r²SCAN+D3(BJ) run on VPt2Se4Te2 (C2/m), I(Te) defect, 1/6 substitution finished: density of states within about 0.4 eV of the Fermi level = 0.367 states/eV per atom, spin polarisation near the Fermi level = 40.21 %, net spin moment of the cell = 5.439 μB, largest spin moment on one atom = 1.886 μB
DFT-r2SCAN run on IrCoGe2 (Fm-3m), Ga(Ge) defect, 1/16 substitution finished: density of states within about 0.4 eV of the Fermi level = 0.312 states/eV per atom, spin polarisation near the Fermi level = 22.09 %, net spin moment of the cell = 13.51 μB, largest spin moment on one atom = 1.516 μB
HSE06+D3 run on Sb2SnTeSe4 (P1) finished: energy of mixing from Sb2SnSe5 and Sb2SnTe5 in the P1 structure = 7.507 meV/atom
DFT (LDA) run on HgZn2Te3 (Pm), Te(i)^0 defect, 24-atom supercell, elemental reference states finished: formation energy = 2.45 eV
r²SCAN+D4 run on ordered Mg0.25Zn0.75O (I4/mmm), (100) facet, 4.3 Å thick layer finished: ionization potential = 4.98 eV
rMS-RPBEl run on AlB2-type MgB2, (10-11) facet, 8.5 Å thick layer (remark: doubtful: it includes the strain energy of another functional's geometry) finished: surface energy = 1.80 J/m²
DFT-r2SCAN run on LaAg5 (F-43m), V(La)^0 defect, supercell of 24 atoms finished: mean outward shift of the defect site's first shell of neighbours = -0.041 Å, largest shift of a host atom = 0.051 Å
HSEsol run on CdTiTeO6 (P312), (11-20) facet, 10.3 Å thick layer finished: ionization potential = 8.61 eV
MACE-MPA-0 (machine-learned potential) run on Mg2Au3AgHg3 (Cm) finished: bulk modulus = 65 GPa
PBEsol+DMFT run on Co2HfSi2 (I4/mmm), Ge(Co) defect, 1/10 substitution finished: largest lasting moment of a d shell in the paramagnet = 0.158 μB, largest instantaneous moment of a d shell = 1.347 μB
DFT-HSE06 run on Pb6SnPTe6 (P1), two widely spaced dopants finished: theoretical widest gap near the Fermi level = 0.787 eV, theoretical gap between filled and empty levels = 0.000 eV
rev-vdW-DF2 run on TiW5PtAl (Pmm2) (remark: doubtful: it includes the strain energy of another functional's geometry) finished: formation energy = -0.12 eV per atom
DFT-r2SCAN run on SiO2 (P6322), Pd substituting for Si, 1 in 12 finished: lattice constant a = 4.995 Å, lattice constant c = 8.751 Å, mean distance from the doped site to its 4 nearest neighbours = 1.940 Å, change in volume per atom = 0.518 %
r²SCAN+SOC run on BaYIn2 (P4/mmm), (110) surface, 13.8 Å film finished: work function = 3.12 eV
DFT (LDA) run on GeS (Amm2), neutral Ge-on-S antisite (4-fold site), 24-atom cell finished: density of states within about 0.4 eV of the Fermi level = 0.219 states/eV per atom
rVV10 run on SrPb2I2Br4 (Pm) finished: energy of mixing from SrPb2Br6 and SrPb2I6 in the R-3m structure = 13.75 meV/atom
PET-MAD-S 1.6 (machine-learned potential) run on Sr2ZnGeN (P-1), V(Ge)^0 defect, 30-atom supercell, elemental reference states finished: formation energy = 0.34 eV
DFT-r2SCAN run on Ti2Co6B (Fm-3m), (111) facet, 4.2 Å thick layer (remark: doubtful) finished: surface energy = 2.55 J/m²
HISS run on Zr2RuZn (P4/mmm), (110) facet, 6.9 Å thick layer finished: theoretical band gap = 0.00 eV
DFT-PBEsol run on TiCoGe (P31m) finished: density of states within about 0.4 eV of the Fermi level = 0.784 states/eV per atom, spin polarisation near the Fermi level = 2.15 %, largest spin moment on one atom = 0.116 μB
DFT-r2SCAN run on ZnIn7 (Fm-3m) (remark: doubtful) finished: density of states within about 0.4 eV of the Fermi level = 0.513 states/eV per atom
r²SCAN+rVV10 run on Au6Ag15Zn10Ni2 (C2/m), middle pair (remark: doubtful: it includes the strain energy of another functional's geometry) finished: interaction energy of the pair (negative for attraction) = 0.050 eV
DFT-PBEsol run on Hf2TiMoSi2 (P21/m), (100) surface, 13.8 Å film finished: surface energy = 2.69 J/m²
DFT-PBEsol run on tetragonal GeS2 (I-42d), Xe(i)^0 defect, supercell of 30 atoms finished: largest shift of a host atom = 0.948 Å
DFT-r2SCAN run on MgZr6Bi2 (P-62m), (10-10) surface, 13.5 Å film finished: mean distance to the nearest neighbour = 2.917 Å, distance between the film's outermost nuclei = 11.51 Å, shortest distance between two atoms = 2.745 Å
DFT (LDA) run on Sn5Ge3Si4 (Pm), Ga(Si) defect (next to 2 Ge and 2 Si), 1/8 substitution finished: substitution energy = -0.17 eV
DFT-r2SCAN run on FePt2Zn (P4/mmm), (110) facet, 7.8 Å thick layer finished: surface energy = 2.04 J/m²
PET-MAD-S 1.6 (machine-learned potential) run on La2Au4InGa3 (P-4m2), neutral Au vacancy (site 3 of 3), 30-atom cell, from the pure elements finished: formation energy = 1.17 eV
r²SCAN+D3(BJ) run on TaMo3Se8 (Imm2), Bi(Mo) defect (site 2 of 2), 1/6 substitution finished: lattice constant a = 3.450 Å, lattice constant b = 25.45 Å, lattice constant c = 5.983 Å, mean distance from the doped site to its 6 nearest neighbours = 2.756 Å, change in volume per atom = 5.165 %
DFT-r2SCAN run on Tl2PbHfSe4 (C2/c), neutral Tl-on-Pb antisite, 32-atom cell, from the pure elements finished: formation energy = 1.00 eV
DFT-HSE06 run on Pt2PdNi3 (P3m1), (11-20) facet, 4.0 Å thick layer (remark: doubtful: it includes the strain energy of another functional's geometry) finished: surface energy = 1.79 J/m²
WC run on BaSn2F5I (Pmma), Cl substituting for F (site 3 of 3), 1 in 20 (remark: doubtful: it includes the strain energy of another functional's geometry) finished: substitution energy = 2.55 eV